DFT results

Within r2SCAN + one-dimensional multiphonon theory with HSE06 coupling, a complex of interstitial O and a H interstitial defect (O<sub>i</sub>–H<sub>i</sub>) in bixbyite In<sub>2</sub>O<sub>3</sub> (space group Ia-3) (N↑ − N↓ equivalent to 1 μB at q = 0 and 0 μB at q = -1) (remark: one charge is never the lowest (negative U); depends on where the coupling is taken; such values missed their lab check badly, and real capture can be far faster) is found to have a direct non-radiative multiphonon capture cross-section for electrons at room temperature, defect initially in charge state 0 of 4.5e-17 cm².

Rh on Zr's site in monoclinic ZrO2 (space group P21/c) (charge -2, spin 1/2, about C1 symmetry, nucleus: Zr with 7 O at 1.98 to 2.27 Å, 3.26 Å from the atom with the most spin) was studied in HSE06 (remark: hardly checked against measurements for such a metal; this charge is never the stable one; the isotropic part lacks core polarization), where its ⁹¹Zr dipolar hyperfine term T (A∥ = a<sub>iso</sub> + 2T) equals 0.32 MHz.

A W atom (in a molecule with no bond to the surface; bonded to 4 N) of intact adsorbed W(NtBu)2(NMe2)2 on α-cristobalite SiO<sub>2</sub>(101) with OSiMe3 and OH coverages of 2.4 and 2.4 nm⁻² (surface coverage 0.61 nm⁻²) was studied in r2SCAN ΔSCF on r2SCAN+rVV10 geometries (remark: not checked against measurements; one of several forms of this termination; less sure for a transition metal in a compound), where its core-level W 4f7/2 binding-energy shift (relative to W bonded to 4 N in gaseous W(NtBu)2(NMe2)2) equals -0.65 eV, its initial-state part of the W 4f7/2 shift (relative to W bonded to 4 N in gaseous W(NtBu)2(NMe2)2) equals -0.07 eV and its final-state (screening) part of the W 4f7/2 shift (relative to W bonded to 4 N in gaseous W(NtBu)2(NMe2)2) equals -0.58 eV.

Within r2SCAN+rVV10, the band of the antisymmetric C-H stretch of CH2 bonded to N and Ru (one mode per cell) at the reacting site after the step NMe2* → MeN=CH2* + H* (earlier: NMe2 is adsorbed alone) on bare Ru(0001) (1.0 nm² cell) (remark: not checked against measurements; the product may have lower forms) is found to have an out-of-plane IR intensity per cell of 0.0 km/mol.

Within r2SCAN+rVV10, the etch step (*N)Si(OH)3 + H2O(g) → *NH + Si(OH)4(g) (H2O breaking the last Si-N back bond; once the site has reacted with 2 H2O) on a-Si<sub>3</sub>N<sub>4</sub> with 4.3 NH<sub>2</sub>/nm² and 4.3 NH/nm² (four-coordinate Si site, Si-O = 1.62/1.64/1.64 Å and Si-N = 1.75 Å in the initial state, 1.75 Å bond dissociates, 1.16 nm² periodic cell) (remark: this method missed its lab check on barriers; its edge-sharing tetrahedra may be unusually reactive; one patch of a glass that a learned potential made; one site of one small amorphous model; the surface is metastable, as it has a lower form) is found to have an energy barrier from the adsorbed reactants to the transition state of 1.66 eV.

An In atom (bonded to 5 O at 2.07 to 2.21 Å) in amorphous In-Ga oxide (In:Ga = 3:1) (defect-free, quenched sample 8) was studied in r²SCAN (remark: such values missed their lab check, which had only other elements; a learned potential made the glass), where its C_Q (e²qQ/h) of ¹¹⁵In equals 216 MHz and its EFG asymmetry parameter η equals 0.27.

Within r²SCAN, an O atom (bonded to 2 In, 1 Ga and 1 Zn; 3.88 Å from the defect) at interstitial H (charge -1; as H on metal; nearest metals Zn at 1.7 Å, Zn at 1.8 Å, Ga at 3.1 Å, Zn at 3.1 Å and Ga at 3.2 Å) in amorphous multicomponent oxide with In, Ga and Zn cations in a mole ratio of 3:2:1 (remark: such values missed their lab check; a learned potential made the glass; usually not the lowest form at this charge) is found to have a ¹⁷O quadrupolar coupling constant C_Q of -2.69 MHz and an EFG asymmetry parameter η of 0.77.

transition state no. 3 for aqueous Ge-O bond cleavage of the GeO cluster model Ge(OH)-OGeOH by HF with a H<sub>3</sub>O⁺ ion (3 further explicit waters, etchant at 1 mol/L, its parts already together, associative path; at this point: H transfer) was studied in ωB97M-V/SMD//B3LYP-D4, where its Wiberg bond order between the central Ge and the leaving O equals 0.64, its IAO atomic charge at the Ge centre equals 0.96 e and its IAO charge on the leaving O equals -0.81 e.

Within harmonic transition-state theory on RPBE//rev-vdW-DF2, the reaction MoCl4* → MoCl3* + Cl* on Mo(321) precovered with 5.4 Si per nm² (1.11 nm² cell) (remark: it may split as it lands; may be too fast, as any rise to the separated fragments isn't counted) is found to have a decadic logarithm of the forward rate coefficient in s⁻¹ at 200 °C of 12.8, a decadic logarithm of the forward rate coefficient in s⁻¹ at 300 °C of 12.8 and a decadic logarithm of the forward rate coefficient in s⁻¹ at 400 °C of 12.8.

Within rev-vdW-DF2, Cl loss from Si<sub>2</sub>Cl<sub>6</sub>* to give SiCl<sub>2</sub>SiCl<sub>3</sub>* and Cl* on the Si-terminated (10-12) facet of NbSi<sub>2</sub> already carrying 13.7 Si adatoms per nm² (simulation cell of 1.53 nm² in the surface plane) (remark: the layer has a lower arrangement that the search missed) is found to have a breaking Si-Cl bond distance at the TS of 2.21 Å, a magnitude of the TS imaginary frequency with the slab atoms held fixed of 42 cm^-1, a net Bader charge on the adsorbate in the activated complex of -0.46 e and a ZPVE correction to the forward barrier height of -0.03 eV.

planar-constrained hexagonal h-GaN with 8.33% of the cations replaced by Ca and 8.33% by Hf (wz (0001) in-plane lattice, ε<sub>∥</sub> = +2%, 1 SQS, Ga<sub>40</sub>Ca<sub>4</sub>Hf<sub>4</sub>N<sub>48</sub>) was studied in PBEsol (remark: the same calculation in HSE06 missed its lab check), where its calculated band gap (counting any defect levels) equals 1.29 eV.

Pd at the Ga position (Pd<sub>Ga</sub>) in cubic Al<sub>3</sub>GaP<sub>4</sub> (space group P-43m) (alloy with ordered site occupancies) was studied in r²SCAN (remark: this charge state isn't settled), where its Bader charge on Pd for defect charge state q = +1 equals 0.02 e, its Bader charge on Pd for defect charge state q = 0 equals 0.05 e and its Bader charge on Pd for defect charge state q = -1 equals -0.01 e.